First-principles data

| Crystal | Space group | Functional | Result |
|---|---|---|---|
| CaAg4In6 | I-42m | r2SCAN meta-GGA | interband ε2 (0.5 eV) 96; interband ε2 (0.75 eV) 57; interband ε2 (1 eV) 59; interband ε2 (1.25 eV) 45; interband ε2 (1.5 eV) 36; interband ε2 (2 eV) 20 |
| YCu3Pd4O12 | No. 204 | r2SCAN+U | interband ε2 (0.5 eV) 4.6; interband ε2 (0.75 eV) 0.52; interband ε2 (1 eV) 1.5; interband ε2 (1.25 eV) 6.2; interband ε2 (1.5 eV) 9.2; interband ε2 (2 eV) 10 |
| Hf4NbIr3 | No. 139 | r2SCAN meta-GGA | interband ε2 (3 eV) 18; interband ε2 (5 eV) 13 |
| CaAg4Ga | No. 216 | r2SCAN meta-GGA | interband ε2 (3 eV) 6.3; interband ε2 (5 eV) 2.8 |